Computed values

PET-OMat-S+D3(BJ) (machine-learned potential) gives a two-dimensional structure of CdI2-type Se<sub>2</sub>Sn (1 layer) a formation energy from the elements of -0.29 eV per atom. PBE gives the (100) face of As<sub>2</sub>CdPb<sub>2</sub> (Cmc2<sub>1</sub>) (6.7 Å film) an E<sub>vac</sub> − E<sub>VBM</sub> of 4.08 eV. rev-vdW-DF2 gives GeBi2S2Te2 (R3m) an average electron effective mass of 0.20 m_0. PBEsol predicts that Lu at the Na position (Lu<sub>Na</sub>) (next to 4 Hg and 4 Na) in HgNa<sub>3</sub> (I4/mmm) (1 in 24) has a lattice constant a of 5.362 Å, a unit cell dimension c of 7.578 Å, a ⟨d⟩ from the doped site to its 8 NNs of 3.226 Å and a volume change per atom of -0.793 %. MACE-MPA-0+D3(BJ) (machine-learned potential) predicts that AlGa<sub>9</sub>In<sub>2</sub>S<sub>9</sub>Se<sub>3</sub> (P31m) has a formation energy from the elements of -0.68 eV per atom. PBEsol gives CoIr2 (P-3m1) a lattice constant a of 2.664 Å, a unit cell dimension c of 6.349 Å, a ρ of 18.87 g/cm³, a ⟨d<sub>NN</sub>⟩ of 2.559 Å and a smallest interatomic separation of 2.559 Å. MACE-MPA-0 (machine-learned potential) predicts that a neutral N vacancy (site 8 of 8) in TaW7N8 (Pm) (32-atom cell, from the pure elements) has a formation energy of 1.49 eV. r²SCAN gives the (010) surface of InSc2BN4 (Cm) (8.6 Å film) (remark: doubtful: the cells may differ in a second way, such as a distortion that only some of them made, so their differences needn't come from the stated change) an EA of 3.10 eV. r²SCAN predicts that a neutral N vacancy in willemite-II Si3N4 (I-43d) (28-atom cell, N-rich) (remark: doubtful: it includes the strain energy of another functional's geometry) has a formation energy of 6.01 eV. vdW-DF-C09 predicts that GaInTe<sub>5</sub> (I-4) has an average volume per atom of 32.2 Å^3/atom. PBEsol gives S at the N position (S<sub>N</sub>) in CNTi<sub>2</sub> (R-3m) (1 in 7) an electronic density of states near the Fermi level (within about 0.4 eV) of 0.332 states/eV per atom. HSEsol gives Se at the N position (Se<sub>N</sub>) (site 6 of 6) in Al<sub>3</sub>GaIn<sub>2</sub>N<sub>6</sub> (P3m1) (16.7% Se) a theoretical HOMO-LUMO gap of 0.000 eV. PBE+U gives the (100) surface of HfTiO4 (I-4m2) (7.8 Å film) an E<sub>vac</sub> − E<sub>VBM</sub> of 6.63 eV. PBE gives a sheet of WMoO4 (Cm) (2 layers) an E<sub>vac</sub> − E<sub>VBM</sub> of 6.45 eV. MACE-MPA-0 (machine-learned potential) gives In3AlO6 (R3) an average volume per atom of 11.9 Å^3/atom. PBEsol predicts that the (10-10) face of C14 Al<sub>2</sub>Hf (13.6 Å film) has a vacuum work function of 3.96 eV. PBEsol gives the (010) face of Cu<sub>5</sub>Mg<sub>3</sub> (Amm2) (12.0 Å film) a ⟨d<sub>NN</sub>⟩ of 2.534 Å, a film thickness t from the outermost nuclear positions of 10.98 Å and a smallest interatomic separation of 2.438 Å. MACE-MPA-0 (machine-learned potential) predicts that O substituting for N (site 4 of 8) in GeSi2N4 (Pm) (1 in 16) has a substitutional energy of -1.79 eV. PBE0@PBE gives the (010) surface of SiGe2N4 (P21/m) (6.0 Å film) an EA of 3.97 eV. PET-MAD-S 1.6 (machine-learned potential) gives ordered Cs<sub>0.5</sub>K<sub>0.5</sub>PbBr<sub>3</sub> (Amm2) a bulk modulus K of 19 GPa. HSE06@PBE predicts that the (11-20) surface of CdMgSSe (P3m1) (8.3 Å film) has a theoretical band gap E<sub>g</sub> of 3.26 eV. MACE-MPA-0 (machine-learned potential) gives the (111) face of L12 FePd<sub>3</sub> (Pm-3m) (6.7 Å film) a γ<sub>surf</sub> of 1.40 J m-2. PET-OMAD-S (machine-learned potential) predicts that a two-dimensional structure of GeSSe (P2/m) (1 layer) (remark: doubtful: it includes the strain energy of another functional's geometry) has a formation energy from the elements of -0.21 eV per atom. AM05 predicts that the (001) surface of Ta2WSi6 (C222) (19.6 Å film) (remark: doubtful: it includes the strain energy of another functional's geometry) has a γ<sub>surf</sub> of 2.59 J m-2. PBEsol gives GeHf<sub>2</sub>O<sub>8</sub>Ti (Pmmm) (remark: doubtful: it includes the strain energy of another functional's geometry) a formation energy from the elements of -2.91 eV per atom. LDA gives a neutral Nb monovacancy (V<sub>Nb</sub>) (4-fold site) in Ga<sub>2</sub>Nb<sub>3</sub> (P4/mbm) (30-atom cell) an electronic density of states near the Fermi level (within about 0.4 eV) of 0.536 states/eV per atom. r²SCAN predicts that a two-dimensional structure of SSeSn (P2<sub>1</sub>/m) (2 layers) has an E<sub>vac</sub> − E<sub>VBM</sub> of 6.35 eV. r²SCAN predicts that the neutral As self-interstitial (As<sub>i</sub>) in zincblende AsIn (F-43m) (32-atom cell, As-rich) (remark: doubtful: it includes the strain energy of another functional's geometry) has a formation energy of 3.00 eV. revTPSS predicts that Te at the As position (Te<sub>As</sub>) (next to 3 Al and 1 Ga) in AlAs<sub>2</sub>Ga<sub>2</sub>Sb (P3m1) (1 in 8) (remark: doubtful: it includes the strain energy of another functional's geometry) has a substitutional energy of 0.80 eV. r²SCAN predicts that AlAsGa<sub>2</sub>P<sub>2</sub> (P3m1) has a lattice constant a of 3.910 Å and a unit cell dimension c of 9.572 Å. PBE gives the (11-20) face of ordered In<sub>0.5</sub>Al<sub>0.5</sub>P<sub>0.5</sub>As<sub>0.5</sub> (R3m) (8.1 Å film) an E<sub>vac</sub> − E<sub>VBM</sub> of 5.30 eV. PBEsol predicts that Si<sub>5</sub>Sn (Imm2) (remark: doubtful: the gap is so narrow that the bands may be inverted) has an average electron effective mass of 0.26 m_0.